First-principles data

Mg3ZnO4 [Pm-3m], neutral Mg vacancy, 32-atom cell, from the pure elements; RPBE (remark: doubtful: it includes the strain energy of another functional's geometry); formation energy: 7.4 eV
L10 CoPt [P4/mmm], neutral Pt vacancy, 32-atom cell, Co-rich; PBEsol; formation energy: 2.2 eV
Al₂Co [P-3m1], neutral Al antisite on the Co site (Al(Co)), Al-rich limit, 27-atom supercell; LDA (remark: doubtful: it includes the strain energy of another functional's geometry); formation energy: -0.5 eV
YC₆ [P6₃/mmc], neutral Y-site vacancy (V(Y)), C-rich limit, 42-atom supercell; PET-OMAD-S (machine-learned potential); formation energy: 0.0 eV
Ge₄STe₃ [Pm], neutral Te antisite on the Ge site (Te(Ge)) (site 4 of 4), 32-atom host supercell, chemical potentials taken from the elemental phases; MACE-MPA-0 (machine-learned potential); formation energy: 0.7 eV
AlCuSiSe₄ [I-4], neutral Al-site vacancy (V(Al)), 35-atom host supercell, chemical potentials taken from the elemental phases; PBE; formation energy: 3.6 eV
MoS2, neutral Mo-on-S antisite in a sheet, 36-atom cell, Mo-rich; PBE; formation energy: 3.8 eV
GeSb2S4 [R3m], neutral Ge-on-Sb antisite (site 2 of 2), 28-atom cell, from the pure elements; LDA; formation energy: -0.3 eV
MoW₂Si₆ [C222], neutral Si antisite on the W site (Si(W)), 36-atom host supercell, chemical potentials taken from the elemental phases; SevenNet-l3i5 (machine-learned potential); formation energy: 3.2 eV
ZnMgO₂ [P3m1], neutral Mg-site vacancy (V(Mg)) (site 2 of 3), 36-atom host supercell, chemical potentials taken from the elemental phases; LDA (remark: doubtful: it includes the strain energy of another functional's geometry); formation energy: 9.2 eV
Ga2SeS, neutral Se-on-S antisite in a sheet, 36-atom cell, from the pure elements; PBE; formation energy: 0.1 eV
HfZr2TiN4 [P2/m], neutral Ti-on-Hf antisite, 32-atom cell, from the pure elements; PBEsol; formation energy: 0.1 eV
InGaTe2 [Pm], neutral Te-on-In antisite (site 1 of 3), 24-atom cell, from the pure elements; r2SCAN (remark: doubtful: it includes the strain energy of another functional's geometry); formation energy: 1.2 eV
Si₂CGe [P6₃mc], neutral Si-site vacancy (V(Si)) (3-fold site), 32-atom host supercell, chemical potentials taken from the elemental phases; PBEsol+D3 (remark: doubtful: it includes the strain energy of another functional's geometry); formation energy: -0.9 eV
ZnHgS₂ [P3m1], neutral Hg-site vacancy (V(Hg)) (site 3 of 3), 36-atom host supercell, chemical potentials taken from the elemental phases; LDA (remark: doubtful: it includes the strain energy of another functional's geometry); formation energy: 2.9 eV
delta-hafnium nitride, neutral Hf-site vacancy (V(Hf)), Hf-rich limit, 32-atom supercell; SevenNet-0 (machine-learned potential); formation energy: 2.0 eV
ZnCdSSe [Pmm2], neutral S-site vacancy (V(S)), +0.75% equibiaxial strain parallel to (100) ({100} of the underlying tetragonal lattice), 32-atom simulation cell, pure elements as reservoirs; r2SCAN+rVV10; formation energy: 3.3 eV
LaAgHf2O6 [Pmn21], neutral Ag vacancy, 40-atom cell, from the pure elements; SevenNet-l3i5+D3(BJ) (machine-learned potential); formation energy: 0.3 eV
BaSnO3 [Cmmm], neutral O vacancy (site 2 of 2), under -1.2% of biaxial strain in the (110) plane, 30-atom cell, from the pure elements; PBE+D3 (remark: doubtful: it includes the strain energy of another functional's geometry); formation energy: 3.5 eV
In₄P₃N [P-43m], neutral P-site vacancy (V(P)), 32-atom host supercell, chemical potentials taken from the elemental phases; PET-OMAD-S (machine-learned potential); formation energy: 1.7 eV
bismuth telluride [R-3m], neutral interstitial Li atom (Liᵢ), Bi-rich chemical potentials, 35 atoms per supercell, biaxial ε∥ = +1% in (0001); SevenNet-0+D3(BJ) (machine-learned potential); formation energy: -1.2 eV
ScGa₂N₃ [P6₃mc], neutral interstitial F atom (Fᵢ), 48-atom host supercell, chemical potentials taken from the elemental phases; PBEsol (remark: doubtful: it includes the strain energy of another functional's geometry); formation energy: -1.3 eV
Ga₃InCu₄O₈ [P2/m], neutral Cu-site vacancy (V(Cu)) (site 1 of 2), 32-atom host supercell, chemical potentials taken from the elemental phases; r2SCAN; formation energy: 1.2 eV
ScGe₂SbTe₅ [P3m1], neutral Sb antisite on the Ge site (Sb(Ge)) (site 2 of 2), 36-atom host supercell, chemical potentials taken from the elemental phases; r2SCAN+rVV10 (remark: doubtful: it includes the strain energy of another functional's geometry); formation energy: 0.6 eV
Rb4TiSe4 [P-43m], neutral Rb interstitial, 36-atom cell, from the pure elements; PBE (remark: doubtful: it includes the strain energy of another functional's geometry); formation energy: 1.3 eV
W₃NbS₇Se [Pm], neutral S-site vacancy (V(S)) (site 1 of 7), 24-atom host supercell, chemical potentials taken from the elemental phases; PBE+D3(BJ); formation energy: 3.4 eV
InAlN2 [P3m1], neutral Li interstitial, 36-atom cell, from the pure elements; PBE+D3(BJ) (remark: doubtful: it includes the strain energy of another functional's geometry); formation energy: 0.9 eV
1T-TiS2 [P-3m1], neutral Ti vacancy, under +1.5% of biaxial strain in the (0001) plane, 27-atom cell, Ti-rich; PBE+D3(BJ) (remark: doubtful: the cell, or its vacuum, may be too small for this result); formation energy: 6.7 eV
BiNaF₂Br₂ [P4mm], neutral Br antisite on the Na site (Br(Na)), biaxially strained by +2% in the (001) plane, supercell of 24 atoms, pure-element chemical potentials; PBE; formation energy: 5.2 eV
Al₂Zr₄CO [P-3m1], neutral O-site vacancy (V(O)), 32-atom host supercell, chemical potentials taken from the elemental phases; MACE-MPA-0 (machine-learned potential); formation energy: 4.4 eV
AlBaGe [P-6m2], neutral Ge-site vacancy (V(Ge)), 24-atom host supercell, chemical potentials taken from the elemental phases; PBE; formation energy: 2.3 eV
AlGaO₃ [P1], neutral O-site vacancy (V(O)) (site 3 of 6), 30-atom host supercell, chemical potentials taken from the elemental phases; PBE+D3 (remark: doubtful: it includes the strain energy of another functional's geometry); formation energy: 3.7 eV